Relaxed structures from a DFT study of Zn on Al's site at the Al core of the 30° Shockley partial in AlSb (F-43m)

They can include metastable forms and reference structures, such as a clean host or a free molecule. Learned potentials proposed many of the starting structures, and made any amorphous part.

The defect in the dipole's cell (Al287Sb288Zn, charge -1), relaxed in r2SCAN:
576
Lattice="23.3494 -21.4254 1.0394 22.1577 21.4254 -0.9375 0 0 17.4789" pbc="T T T"
Sb 13.61 10.238 -0.397
Al 16.149 11.126 -0.267
Al 31.3 11.157 -0.326
Sb 18.729 6.678 -0.213
Sb 26.312 6.674 -0.168
Al 21.255 7.563 -0.172
Al 28.822 7.573 -0.219
Sb 21.231 10.239 -0.191
Sb 28.793 10.241 -0.231
Al 23.756 11.13 -0.18
Sb 16.178 13.811 -0.245
Al 18.717 14.697 -0.164
Al 26.285 14.705 -0.173
Sb 23.871 3.108 -0.082
Al 18.791 4.002 -0.139
Al 26.379 4.003 -0.098
Sb 23.763 13.805 -0.146
Sb 18.781 17.374 -0.08
Sb 26.321 17.378 -0.093
Al 16.521 0.435 0.037
Al 24.017 0.437 0.048
Al 21.321 18.282 -0.044
Sb 14.048 -0.47 0.063
Al 14.11 -3.145 0.275
Al 29.251 -3.131 0.278
Sb 31.905 -7.575 0.433
Sb 34.456 -3.93 0.447
Al 11.685 -6.81 0.501
Al 34.437 -6.635 0.538
Sb 11.672 -4.184 0.506
Sb 9.143 -7.617 0.651
Al 6.678 -3.123 0.794
Al 37.016 -3.064 0.893
Sb 6.763 -0.441 1.003
Al 4.296 0.465 1.046
Sb 44.846 -0.46 1.155
Al 42.355 0.453 1.198
Sb 37.164 -0.393 1.3
Sb 4.613 3.133 1.322
Al 7.19 3.987 1.413
Sb 7.241 6.675 1.503
Al 37.572 4.085 1.601
Sb 37.621 6.743 1.651
Al 9.793 7.532 1.696
Sb 12.43 3.054 1.818
Sb 35.062 3.272 1.818
Al 32.573 7.653 1.829
Sb 32.566 10.304 1.845
Al 12.342 11.157 1.764
Al 14.954 3.984 1.947
Sb 14.908 6.668 1.866
Sb 17.429 10.24 1.929
Al 30.147 4.019 2.034
Sb 22.528 6.674 2.022
Sb 30.089 6.692 1.96
Al 17.441 7.559 1.957
Al 25.046 7.563 2.017
Sb 25.015 10.235 2.002
Al 19.961 11.128 1.99
Al 27.532 11.129 1.963
Sb 19.979 13.806 2.022
Sb 27.526 13.795 1.997
Al 22.509 14.701 2.047
Sb 20.079 3.114 2.069
Sb 27.647 3.112 2.094
Al 22.596 4 2.091
Sb 22.561 17.376 2.131
Al 25.089 18.287 2.115
Sb 10.372 -0.655 2.187
Sb 25.286 -0.461 2.249
Sb 32.722 -0.458 2.186
Al 12.756 0.407 2.226
Al 20.251 0.444 2.232
Al 27.783 0.44 2.235
Sb 17.754 -0.451 2.258
Sb 20.39 -18.296 2.379
Al 22.916 -17.391 2.351
Sb 22.99 -14.715 2.437
Sb 22.925 -4.017 2.38
Al 17.872 -3.122 2.391
Al 25.442 -3.132 2.394
Al 17.974 -13.798 2.498
Al 25.521 -13.826 2.454
Sb 17.978 -11.13 2.528
Sb 25.545 -11.148 2.484
Al 28.079 -10.268 2.538
Al 20.495 -10.245 2.481
Sb 20.47 -7.574 2.463
Sb 28.068 -7.589 2.508
Al 15.423 -6.692 2.534
Al 22.988 -6.689 2.452
Sb 15.373 -4.024 2.466
Sb 30.555 -4.021 2.498
Al 30.599 -6.7 2.591
Al 33.078 -3.087 2.556
Al 35.043 0.726 2.606
Sb 33.165 -11.192 2.691
Al 12.94 -10.277 2.666
Sb 12.93 -7.627 2.691
Sb 35.713 -7.567 2.75
Al 10.402 -3.232 2.671
Al 7.882 -6.736 2.856
Sb 7.891 -4.082 2.935
Al 38.261 -6.707 2.969
Sb 38.321 -4.025 3.046
Al 40.884 -3.146 3.153
Sb 3.063 -0.456 3.221
Al 8.181 0.419 3.174
Al 0.58 0.458 3.27
Sb 41.133 -0.474 3.373
Al 38.643 0.41 3.434
Sb 8.49 3.077 3.598
Sb 38.802 3.104 3.728
Al 11.072 3.899 3.936
Sb 11.072 6.609 3.911
Al 36.368 7.628 3.853
Al 33.865 4.195 4.016
Sb 33.83 6.831 4.005
Al 13.605 7.54 4.027
Sb 13.612 10.239 3.972
Al 28.826 7.58 4.147
Sb 28.797 10.249 4.139
Al 16.15 11.126 4.103
Al 31.305 11.163 4.05
Sb 16.177 13.811 4.123
Sb 16.262 3.105 4.17
Sb 31.427 3.116 4.202
Al 18.787 3.999 4.233
Sb 18.726 6.676 4.158
Sb 26.316 6.678 4.204
Al 21.252 7.563 4.199
Sb 21.23 10.239 4.179
Al 23.755 11.132 4.19
Sb 23.765 13.807 4.223
Al 18.717 14.694 4.21
Al 26.288 14.707 4.197
Sb 23.875 3.111 4.289
Al 26.382 4.005 4.27
Sb 18.778 17.372 4.298
Sb 26.332 17.381 4.277
Al 21.317 18.28 4.331
Sb 21.533 -0.451 4.426
Sb 29.03 -0.46 4.448
Al 16.455 0.436 4.42
Al 24.033 0.44 4.425
Al 31.524 0.424 4.395
Sb 24.163 -18.29 4.527
Sb 13.959 -0.471 4.473
Al 19.146 -17.392 4.58
Al 26.708 -17.392 4.551
Sb 26.783 -14.713 4.64
Al 21.737 -13.82 4.63
Sb 24.26 -7.58 4.645
Al 19.207 -6.684 4.649
Sb 19.147 -4.014 4.579
Sb 26.729 -4.025 4.599
Al 14.1 -3.14 4.649
Al 21.654 -3.123 4.554
Al 29.251 -3.126 4.647
Sb 19.216 -14.715 4.663
Al 29.328 -13.838 4.716
Sb 29.359 -11.15 4.734
Sb 21.753 -11.143 4.663
Al 24.278 -10.256 4.665
Al 16.721 -10.241 4.722
Sb 16.696 -7.575 4.709
Al 26.787 -6.7 4.678
Sb 14.214 -11.147 4.824
Sb 31.914 -7.567 4.797
Sb 34.479 -3.914 4.795
Al 31.901 -10.266 4.852
Al 11.655 -6.719 4.875
Al 34.447 -6.625 4.897
Sb 11.618 -4.059 4.881
Sb 9.139 -7.605 5.025
Al 6.7 -3.142 5.161
Al 37.066 -3.112 5.233
Al 35.116 0.728 5.232
Sb 6.857 -0.462 5.329
Al 4.368 0.455 5.399
Sb 44.837 -0.463 5.544
Sb 37.433 -0.477 5.646
Al 42.352 0.454 5.591
Sb 4.625 3.128 5.687
Al 7.197 3.989 5.771
Al 37.613 4.099 5.928
Sb 7.245 6.677 5.866
Sb 37.636 6.754 6.011
Sb 35.127 3.244 6.138
Al 9.796 7.532 6.064
Al 12.341 11.159 6.132
Sb 12.409 3.049 6.189
Sb 14.902 6.66 6.238
Al 32.576 7.65 6.211
Sb 32.568 10.301 6.225
Al 14.943 3.973 6.321
Sb 30.09 6.692 6.326
Al 17.436 7.555 6.327
Sb 17.427 10.236 6.299
Al 27.53 11.128 6.333
Sb 20.081 3.115 6.438
Al 30.149 4.019 6.364
Sb 22.527 6.676 6.392
Al 25.045 7.565 6.385
Sb 25.013 10.236 6.372
Al 19.96 11.125 6.361
Sb 19.98 13.803 6.393
Sb 27.523 13.794 6.37
Al 22.51 14.7 6.417
Sb 32.987 -0.384 6.538
Sb 27.651 3.112 6.462
Al 22.597 4.002 6.46
Sb 22.565 17.376 6.501
Al 25.093 18.289 6.482
Sb 17.767 -0.453 6.601
Sb 25.296 -0.458 6.634
Al 12.644 0.402 6.636
Al 20.259 0.446 6.59
Al 27.796 0.442 6.62
Sb 20.392 -18.293 6.747
Al 22.919 -17.388 6.723
Sb 22.992 -14.711 6.807
Al 25.523 -13.818 6.825
Sb 20.473 -7.57 6.836
Al 22.992 -6.686 6.823
Sb 15.376 -4.029 6.829
Sb 22.93 -4.013 6.753
Al 17.873 -3.124 6.754
Al 25.448 -3.129 6.766
Al 17.988 -13.79 6.861
Sb 17.983 -11.124 6.898
Sb 25.55 -11.139 6.853
Al 28.086 -10.258 6.908
Al 20.5 -10.241 6.852
Sb 28.083 -7.575 6.876
Al 15.426 -6.696 6.897
Sb 30.591 -3.993 6.857
Al 33.118 -3.046 6.901
Al 12.941 -10.28 7.016
Sb 12.931 -7.63 7.022
Al 30.618 -6.68 6.955
Sb 33.166 -11.191 7.06
Sb 35.711 -7.564 7.116
Al 10.392 -3.235 7.13
Al 7.878 -6.738 7.234
Al 38.263 -6.721 7.345
Sb 7.881 -4.085 7.325
Sb 38.321 -4.038 7.426
Al 40.88 -3.147 7.532
Sb 10.417 -0.645 7.563
Sb 3.088 -0.453 7.567
Al 8.046 0.444 7.577
Al 0.602 0.458 7.632
Sb 41.118 -0.47 7.775
Al 38.653 0.491 7.815
Sb 8.466 3.089 7.972
Sb 38.812 3.156 8.094
Al 36.375 7.628 8.213
Al 11.062 3.892 8.313
Al 33.86 4.1 8.327
Sb 11.066 6.604 8.283
Sb 13.609 10.239 8.341
Sb 33.858 6.758 8.361
Al 13.6 7.539 8.396
Al 31.298 11.158 8.422
Sb 16.27 3.104 8.539
Sb 18.727 6.68 8.528
Al 28.822 7.572 8.515
Sb 28.793 10.24 8.508
Al 16.15 11.12 8.474
Sb 16.179 13.805 8.498
Sb 31.403 3.143 8.567
Al 18.788 4.004 8.601
Al 26.381 4.005 8.636
Sb 26.311 6.676 8.573
Al 21.253 7.565 8.568
Sb 21.229 10.241 8.551
Al 23.754 11.132 8.56
Sb 23.761 13.807 8.596
Al 18.719 14.693 8.58
Al 26.283 14.706 8.568
Sb 26.32 17.379 8.65
Al 31.642 0.485 8.693
Sb 23.873 3.109 8.657
Sb 18.783 17.372 8.67
Al 21.324 18.28 8.702
Sb 14.044 -0.47 8.802
Sb 21.516 -0.451 8.799
Sb 29.136 -0.451 8.796
Al 16.516 0.435 8.776
Al 24.019 0.438 8.796
Sb 24.168 -18.289 8.896
Al 26.713 -17.393 8.916
Sb 19.139 -4.012 8.949
Al 21.649 -3.122 8.924
Al 19.171 -17.379 8.954
Sb 19.223 -14.704 9.034
Sb 26.785 -14.714 9.006
Al 21.744 -13.813 9.001
Sb 21.76 -11.137 9.032
Al 24.285 -10.249 9.036
Sb 24.27 -7.573 9.014
Al 19.201 -6.683 9.019
Al 26.799 -6.69 9.046
Sb 26.75 -4.012 8.967
Al 14.108 -3.145 9.015
Al 29.28 -3.123 9.01
Al 29.331 -13.843 9.085
Sb 29.36 -11.154 9.104
Al 16.716 -10.243 9.091
Sb 16.688 -7.576 9.08
Sb 14.203 -11.139 9.192
Al 31.899 -10.268 9.221
Sb 31.91 -7.568 9.167
Al 11.684 -6.809 9.241
Sb 11.671 -4.183 9.246
Sb 34.458 -3.926 9.162
Al 34.443 -6.639 9.27
Sb 9.142 -7.616 9.396
Al 6.676 -3.121 9.536
Al 37.032 -3.152 9.604
Sb 6.761 -0.44 9.747
Al 4.294 0.465 9.793
Sb 44.861 -0.463 9.913
Sb 37.35 -0.473 9.952
Al 42.377 0.456 9.968
Sb 4.611 3.133 10.064
Al 7.189 3.987 10.153
Sb 7.24 6.675 10.243
Al 37.643 4.11 10.317
Sb 37.632 6.761 10.382
Al 9.792 7.532 10.435
Al 35.101 0.726 10.484
Al 12.34 11.156 10.503
Sb 12.429 3.054 10.557
Sb 35.109 3.327 10.554
Sb 14.907 6.67 10.606
Al 32.587 7.626 10.561
Sb 32.572 10.283 10.582
Al 14.953 3.985 10.687
Sb 30.093 6.692 10.694
Al 17.44 7.56 10.699
Sb 17.427 10.241 10.674
Sb 25.014 10.236 10.741
Al 19.96 11.128 10.733
Al 27.531 11.128 10.701
Sb 27.526 13.795 10.736
Sb 20.078 3.114 10.807
Sb 27.649 3.109 10.826
Al 22.594 4.002 10.827
Al 30.141 4.023 10.756
Sb 22.526 6.675 10.761
Al 25.044 7.565 10.756
Sb 19.977 13.806 10.767
Al 22.507 14.7 10.79
Sb 10.372 -0.655 10.928
Sb 22.56 17.375 10.878
Al 25.089 18.286 10.858
Sb 17.749 -0.452 10.996
Sb 25.322 -0.456 10.98
Sb 32.829 -0.45 11
Al 12.756 0.407 10.966
Al 20.245 0.444 10.97
Al 27.831 0.44 10.96
Sb 20.398 -18.291 11.124
Al 22.924 -17.387 11.095
Sb 22.934 -4.012 11.117
Al 17.87 -3.123 11.13
Al 25.454 -3.128 11.13
Sb 22.994 -14.711 11.178
Al 17.99 -13.79 11.234
Al 25.526 -13.822 11.194
Sb 25.55 -11.142 11.224
Al 20.501 -10.24 11.22
Sb 20.475 -7.57 11.202
Sb 28.079 -7.579 11.247
Al 22.994 -6.685 11.19
Sb 15.371 -4.026 11.205
Sb 30.582 -4.006 11.237
Sb 17.983 -11.124 11.266
Al 28.085 -10.261 11.277
Al 15.422 -6.695 11.272
Al 30.614 -6.693 11.33
Al 33.127 -3.123 11.313
Sb 33.163 -11.192 11.43
Al 12.941 -10.283 11.402
Sb 12.929 -7.632 11.429
Al 10.402 -3.232 11.411
Sb 35.708 -7.567 11.491
Al 7.881 -6.735 11.598
Al 38.259 -6.718 11.712
Sb 7.891 -4.081 11.676
Sb 38.311 -4.035 11.8
Al 40.871 -3.146 11.896
Al 8.182 0.42 11.915
Sb 3.061 -0.456 11.97
Al 0.577 0.457 12.03
Sb 41.079 -0.464 12.116
Al 38.602 0.483 12.207
Sb 8.49 3.078 12.338
Sb 38.8 3.152 12.488
Al 36.375 7.62 12.596
Al 11.072 3.9 12.676
Sb 11.072 6.61 12.65
Sb 33.845 6.786 12.737
Sb 13.61 10.241 12.713
Al 33.832 4.14 12.793
Al 13.605 7.542 12.766
Al 16.147 11.131 12.846
Al 31.309 11.154 12.785
Sb 16.262 3.105 12.909
Sb 31.387 3.133 12.949
Sb 18.725 6.675 12.898
Sb 26.316 6.677 12.939
Al 21.251 7.562 12.939
Al 28.826 7.58 12.884
Sb 21.23 10.238 12.919
Sb 28.798 10.247 12.875
Al 23.755 11.131 12.93
Sb 16.17 13.818 12.874
Al 26.289 14.705 12.936
Sb 23.873 3.11 13.022
Al 18.786 3.999 12.972
Al 26.379 4.005 13.004
Sb 23.766 13.806 12.964
Al 18.711 14.7 12.951
Sb 18.766 17.38 13.043
Sb 26.334 17.379 13.017
Al 24.035 0.439 13.146
Al 21.308 18.282 13.073
Sb 13.958 -0.472 13.212
Sb 21.534 -0.452 13.155
Sb 29.074 -0.462 13.177
Al 16.453 0.436 13.16
Al 31.562 0.472 13.195
Sb 24.162 -18.29 13.273
Al 19.162 -17.382 13.328
Al 26.707 -17.393 13.293
Sb 19.147 -4.015 13.316
Sb 26.738 -4.02 13.337
Al 21.655 -3.123 13.29
Sb 19.218 -14.707 13.408
Sb 26.781 -14.714 13.381
Al 21.74 -13.815 13.371
Sb 21.755 -11.139 13.403
Al 24.28 -10.253 13.405
Sb 16.695 -7.578 13.447
Sb 24.263 -7.577 13.383
Al 19.206 -6.685 13.387
Al 26.791 -6.698 13.417
Al 14.1 -3.141 13.388
Al 29.265 -3.132 13.391
Al 29.326 -13.84 13.456
Sb 29.357 -11.153 13.475
Al 16.72 -10.245 13.462
Sb 31.908 -7.574 13.542
Sb 14.212 -11.153 13.562
Al 31.898 -10.272 13.592
Al 11.656 -6.723 13.613
Al 34.441 -6.643 13.648
Sb 11.618 -4.062 13.62
Sb 34.468 -3.936 13.566
Sb 9.141 -7.612 13.761
Al 6.701 -3.141 13.901
Al 37.043 -3.107 13.981
Sb 6.861 -0.462 14.07
Al 4.373 0.454 14.141
Sb 37.283 -0.451 14.315
Sb 44.796 -0.459 14.288
Al 42.297 0.451 14.352
Sb 4.627 3.128 14.428
Al 7.198 3.989 14.511
Sb 7.244 6.676 14.606
Al 37.593 4.117 14.706
Sb 37.633 6.767 14.764
Al 9.796 7.531 14.804
Zn 35.065 0.723 14.868
Sb 12.41 3.049 14.928
Sb 35.101 3.285 14.927
Al 32.583 7.632 14.949
Al 12.341 11.157 14.875
Sb 14.902 6.661 14.978
Sb 17.427 10.237 15.039
Sb 32.57 10.287 14.955
Al 14.944 3.973 15.061
Al 30.126 4.03 15.133
Sb 22.529 6.674 15.13
Sb 30.087 6.699 15.065
Al 17.436 7.556 15.067
Al 25.047 7.562 15.124
Sb 25.015 10.234 15.11
Al 19.959 11.126 15.1
Al 27.532 11.125 15.072
Sb 19.979 13.804 15.13
Sb 27.525 13.792 15.108
Sb 20.082 3.114 15.175
Sb 27.636 3.109 15.197
Al 22.598 4 15.197
Al 22.509 14.7 15.155
Sb 22.564 17.376 15.237
Al 25.093 18.288 15.219
Sb 17.768 -0.454 15.337
Al 20.261 0.444 15.323
Al 27.78 0.437 15.338
Sb 25.283 -0.462 15.353
Sb 32.846 -0.45 15.377
Al 12.647 0.402 15.376
Sb 20.38 -18.297 15.499
Al 22.91 -17.392 15.467
Sb 22.985 -14.715 15.549
Sb 22.927 -4.015 15.489
Al 17.874 -3.125 15.492
Al 25.444 -3.132 15.501
Al 17.986 -13.786 15.608
Al 25.517 -13.824 15.565
Sb 17.982 -11.121 15.639
Sb 25.543 -11.146 15.594
Al 28.078 -10.269 15.649
Al 20.499 -10.24 15.592
Sb 20.471 -7.57 15.575
Sb 28.07 -7.589 15.618
Al 15.426 -6.698 15.636
Al 22.99 -6.688 15.561
Sb 15.376 -4.03 15.568
Sb 30.565 -4.022 15.61
Al 30.602 -6.702 15.702
Al 33.091 -3.097 15.682
Sb 33.164 -11.193 15.801
Al 12.941 -10.285 15.757
Sb 12.931 -7.634 15.761
Sb 35.708 -7.568 15.866
Al 10.394 -3.236 15.868
Al 7.88 -6.74 15.969
Al 38.25 -6.697 16.092
Sb 7.883 -4.087 16.062
Sb 38.293 -4.01 16.188
Al 40.855 -3.135 16.274
Sb 10.421 -0.647 16.303
Sb 3.082 -0.453 16.301
Al 8.051 0.445 16.317
Al 0.595 0.456 16.362
Sb 41.002 -0.453 16.518
Al 38.489 0.472 16.589
Sb 8.468 3.09 16.711
Sb 38.775 3.141 16.858
Sb 11.067 6.604 17.023
Al 36.362 7.628 16.97
Al 11.064 3.893 17.053
Al 33.838 4.116 17.121
Sb 33.84 6.772 17.12
Al 13.601 7.539 17.136
Sb 16.271 3.103 17.278
Sb 31.38 3.138 17.311
Sb 21.514 -0.453 17.534
Sb 29.032 -0.464 17.54
Al 31.51 0.47 17.47
Sb 24.167 -18.292 17.635
Al 19.137 -17.391 17.7
Al 26.712 -17.395 17.655
Sb 26.782 -14.716 17.746
Al 21.732 -13.821 17.743
Sb 19.138 -4.013 17.688
Sb 26.728 -4.025 17.707
Al 21.648 -3.124 17.662
Sb 19.21 -14.714 17.779
Al 29.329 -13.846 17.824
Sb 29.357 -11.158 17.844
Sb 21.752 -11.145 17.773
Al 24.277 -10.258 17.776
Al 16.713 -10.243 17.834
Sb 16.687 -7.576 17.821
Sb 24.259 -7.582 17.754
Al 19.2 -6.684 17.758
Al 26.786 -6.701 17.787
Sb 14.2 -11.138 17.936
Al 31.897 -10.272 17.962
